- V2Ni in Fm-3m: DFT (PBE) density of states N(E) averaged over approximately E_F ± 0.2 eV 1.933 states/eV per atom, average electron speed at the Fermi level 2.313 10⁵ m/s, elastic constant C11 183.7 GPa, elastic constant C12 143.5 GPa, elastic constant C44 -6.48 GPa
- VTaO4 in I-4m2, -3% biaxial strain in the (110) plane, other dimensions held: DFT (PBEsol) density of states N(E) averaged over approximately E_F ± 0.2 eV 0.500 states/eV per atom, spin polarisation near the Fermi level 90.39 %, max. atomic spin moment m_s 1.690 μ_B, strain energy 27.00 meV/atom, average in-plane stress (σ_xx + σ_yy)/2 (tensile > 0) -11.70 GPa
- YAg3B in Pm-3m: SCAN density of states N(E) averaged over approximately E_F ± 0.2 eV 0.357 states/eV per atom
- HfMoSi2C4 in P3m1, -2% biaxial strain in the (0001) plane: r2SCAN meta-GGA (remark: doubtful) density of states N(E) averaged over approximately E_F ± 0.2 eV 0.243 states/eV per atom
- B2 TaRu in Pm-3m: r2SCAN meta-GGA density of states N(E) averaged over approximately E_F ± 0.2 eV 1.469 states/eV per atom
- Ir3Ru2PtSi3 in Amm2: WC density of states N(E) averaged over approximately E_F ± 0.2 eV 0.772 states/eV per atom
- Ca2TiCrO6 in P4/mmm: DFT (PBEsol) density of states N(E) averaged over approximately E_F ± 0.2 eV 0.304 states/eV per atom, spin polarisation near the Fermi level 98.04 %, max. atomic spin moment m_s 1.732 μ_B
- MgZn3Bi2S in P4/mmm: LAK density of states N(E) averaged over approximately E_F ± 0.2 eV 0.324 states/eV per atom
- Na3SbAs2Cl2 in Fmm2: DFT-LDA density of states N(E) averaged over approximately E_F ± 0.2 eV 0.361 states/eV per atom
- CoPt2NiSi4 in Pm, -3% uniaxial strain along [001]: r2SCAN meta-GGA density of states N(E) averaged over approximately E_F ± 0.2 eV 0.243 states/eV per atom
- TaNbAsP in Pmm2, +1.5% biaxial strain in the (001) plane: r2SCAN meta-GGA (remark: doubtful) density of states N(E) averaged over approximately E_F ± 0.2 eV 0.086 states/eV per atom
- Cs2NiAuF6 in Fm-3m: DFT (PBEsol) (remark: doubtful) density of states N(E) averaged over approximately E_F ± 0.2 eV 0.292 states/eV per atom, spin polarisation near the Fermi level 8.95 %
- SnNb2S6, 2D slab: SCAN density of states N(E) averaged over approximately E_F ± 0.2 eV 0.164 states/eV per atom
- Ti3Nb3C4 in P-3m1: DFT (PBEsol) density of states N(E) averaged over approximately E_F ± 0.2 eV 0.431 states/eV per atom
- Pb2ZrNbO6 in P4/mmm: DFT (PBEsol) density of states N(E) averaged over approximately E_F ± 0.2 eV 0.330 states/eV per atom
- NaNi2 in Fd-3m: DFT (PBEsol) (remark: doubtful) density of states N(E) averaged over approximately E_F ± 0.2 eV 1.126 states/eV per atom, max. atomic spin moment m_s 0.125 μ_B
- Hg3PSb in Pmm2: r2SCAN meta-GGA density of states N(E) averaged over approximately E_F ± 0.2 eV 0.311 states/eV per atom
- Cu3AsP2Cl2 in Fmm2, at 3 GPa: DFT (PBE) density of states N(E) averaged over approximately E_F ± 0.2 eV 0.363 states/eV per atom
- body-centered cubic palladium: r2SCAN meta-GGA density of states N(E) averaged over approximately E_F ± 0.2 eV 1.247 states/eV per atom, average electron speed at the Fermi level 4.835 10⁵ m/s
- SiC (silicon carbide) in Amm2: DFT (PBE) density of states N(E) averaged over approximately E_F ± 0.2 eV 0.264 states/eV per atom
- NbMo in Cmmm, at 8 GPa: DFT (PBE) density of states N(E) averaged over approximately E_F ± 0.2 eV 0.602 states/eV per atom, average electron speed at the Fermi level 7.948 10⁵ m/s
- Au3Ag2Sn in C2/m, -2.4% biaxial strain in the (001) plane: DFT-LDA density of states N(E) averaged over approximately E_F ± 0.2 eV 0.201 states/eV per atom, average in-plane stress (σ_xx + σ_yy)/2 (tensile > 0) -6.858 GPa
- PtSe, 2D slab: rev-vdW-DF2 density of states N(E) averaged over approximately E_F ± 0.2 eV 0.652 states/eV per atom
- FeAu2Ni in P4/mmm: DFT (PBE) (remark: not the ground state) density of states N(E) averaged over approximately E_F ± 0.2 eV 1.137 states/eV per atom, spin polarisation near the Fermi level -73.52 %, max. atomic spin moment m_s 3.178 μ_B
- NiCuAl2 in P4/mmm: DFT (PBEsol) density of states N(E) averaged over approximately E_F ± 0.2 eV 0.231 states/eV per atom, average electron speed at the Fermi level 8.873 10⁵ m/s
- RuSnS4 in Cmmm: LAK density of states N(E) averaged over approximately E_F ± 0.2 eV 0.467 states/eV per atom
- InNbS2Se2 in Pm, +1.5% uniaxial strain along [001]: rev-vdW-DF2 (remark: doubtful) density of states N(E) averaged over approximately E_F ± 0.2 eV 0.184 states/eV per atom
- Zr4InAlC2 in P-6m2: DFT (PBEsol) density of states N(E) averaged over approximately E_F ± 0.2 eV 0.316 states/eV per atom
- hcp lanthanum in P63/mmc, started as hcp: DFT (PBEsol) density of states N(E) averaged over approximately E_F ± 0.2 eV 1.829 states/eV per atom, average electron speed at the Fermi level 3.585 10⁵ m/s, arithmetic mean of the Voigt and Reuss shear moduli 13.03 GPa, VRH-averaged elastic modulus E 33.67 GPa, elastic constant C11 47.61 GPa, elastic constant C12 10.63 GPa [measured: La (A3 (hexagonal), P63/mmc): shear modulus = 14.91 GPa; La (dhcp, P63/mmc): Young's modulus = 36.6 GPa (300 K)]
- SbNbTe4, 2D slab, +3% uniaxial strain in its plane, at right angles to a shortest lattice vector: DFT-LDA density of states N(E) averaged over approximately E_F ± 0.2 eV 0.691 states/eV per atom
- HfTiGe2 in Pmma, +3% biaxial strain in the (001) plane: DFT (PBEsol) density of states N(E) averaged over approximately E_F ± 0.2 eV 0.481 states/eV per atom, average in-plane stress (σ_xx + σ_yy)/2 (tensile > 0) 5.245 GPa
- HfTa3Si4 in Pm: DFT (PBEsol) density of states N(E) averaged over approximately E_F ± 0.2 eV 0.497 states/eV per atom